First-principles data

1. Ag2Ca3Zn in Cmmm, (100) facet, 5.1 Å film: DFT-PBEsol avg. NN distance rNN 2.952 Å, distance between the top and bottom atomic planes of the slab 3.015 Å, shortest interatomic contact 2.943 Å
2. Br6Cu2Te in R-3, neutral bromine vacancy, 36-atom cell: r²SCAN+D3(BJ) total magnetic moment per cell 1 μB, largest local magnetic moment (spin contribution) 0.338 μB
3. Bi8Pd3Pt in R-3, (0001) facet, 7.8 Å film: HISS (remark: doubtful: it includes the strain energy of another functional's geometry) E_surf 0.68 J/m2
4. Ag3Ba2MgSn4 in P-4m2: hybrid DFT (HSE06) electronic DOS in a window of about ±0.4 eV centered on the Fermi energy 0.366 states/eV per atom
5. NiAs-type BaO in P63/mmc: mBEEF calculated minimum direct energy gap 3.185 eV [measured: BaO (NaCl type, Fm-3m): smallest direct gap 3.98 eV (single crystal, 2 K, direct gap at X point)]
6. O2Si in I-42d, antimony substituting for silicon, 1 in 16: DFT (r2SCAN) total magnetic moment per cell 1 μB, largest local magnetic moment (spin contribution) 0.158 μB
7. BaYMn4P4 in P4/mmm, Se substituting for P (4-fold site), 1 in 16: DFT-PBEsol electronic DOS in a window of about ±0.4 eV centered on the Fermi energy 0.681 states/eV per atom, near-EF spin polarization -28.75 %, total magnetic moment per cell 24.42 μB, largest local magnetic moment (spin contribution) 1.572 μB
8. AgAsNa2S4 in I-4, (100) facet, 3.5 Å film: DFT (r2SCAN) E_surf 0.24 J/m2
9. MgPd4ScSn2 in R-3m, (11-20) facet, 4.6 Å film: hybrid DFT (HSE06) electronic DOS in a window of about ±0.2 eV centered on the Fermi energy 0.440 states/eV per atom
10. Co4NiSi5 in P4/m, neutral antisite silicon on the cobalt sublattice, 30-atom cell: hybrid DFT (HSE06) electronic DOS in a window of about ±0.4 eV centered on the Fermi energy 0.225 states/eV per atom, near-EF spin polarization -13.24 %, largest local magnetic moment (spin contribution) 0.977 μB
11. Ba2Se3S in P1: HSE06@PBE calculated VBM–CBM gap 1.41 eV
12. Pd2AuBi4 in R-3m: MACE-MPA-0 (machine-learned potential) G_VRH 15.58 GPa, Young's modulus (Voigt–Reuss–Hill average) 43.09 GPa, second-order elastic constant C11 80.28 GPa, second-order elastic constant C12 55.43 GPa, second-order elastic constant C13 48.60 GPa, second-order elastic constant C33 86.96 GPa
13. Cd2STe3Zn2 in Amm2, selenium substituting for tellurium (site 2 of 2), 1 in 12: hybrid DFT (HSE06) calculated maximum gap around the Fermi energy 1.315 eV, calculated E_LUMO − E_HOMO 1.315 eV
14. AlB2NSb2 in Cm: DFT (r2SCAN) (remark: doubtful: the average over energy may be far from the value at the Fermi level itself, and can even change the other way) electronic DOS in a window of about ±0.4 eV centered on the Fermi energy 0.065 states/eV per atom
15. BaCuSn in C2/m, (110) facet, 16.6 Å film: DFT-PBEsol avg. NN distance rNN 2.743 Å, distance between the top and bottom atomic planes of the slab 15.28 Å, shortest interatomic contact 2.420 Å
16. Al3In2P4Sb in Cm, (010) facet, 6.1 Å film: DFT-PBEsol E_surf 0.78 J/m2
17. Zr5C3Sn2 in P-1, neutral Zr vacancy (site 3 of 3), 30-atom cell, from the pure elements: MS-PBEl (remark: doubtful: it includes the strain energy of another functional's geometry) ΔEf 5.07 eV
18. Ba2Ga3InMg4 in P-4m2: DFT (LDA) electronic DOS in a window of about ±0.4 eV centered on the Fermi energy 0.643 states/eV per atom
19. AsMnOSc in P4/nmm, hafnium substituting for scandium, 1 in 8: AM05 electronic DOS in a window of about ±0.4 eV centered on the Fermi energy 0.373 states/eV per atom, near-EF spin polarization -14.52 %, largest local magnetic moment (spin contribution) 1.638 μB
20. CdCu2S4Sn in Pmn2_1, mercury substituting for cadmium, 1 in 4: DFT (LDA) (remark: doubtful: it includes the strain energy of another functional's geometry) ΔE_sub 0.73 eV
21. Ba2ClInO3 in P4/nmm, (100) facet, 4.2 Å film: vdW-DF E_vac − E_CBM 3.03 eV
22. HfSSe in Cm, sheet, 1 layer: HISS+SOC calculated VBM–CBM gap 1.76 eV
23. Ag2GeS2Se in Cmc2_1, (110) facet, 12.0 Å film: hybrid DFT (HSE06) calculated minimum direct energy gap 2.086 eV
24. Ba2La2CoTe2O12 in R-3, neutral La vacancy, 38-atom cell: DFT-PBEsol total magnetic moment per cell 9 μB, largest local magnetic moment (spin contribution) 2.923 μB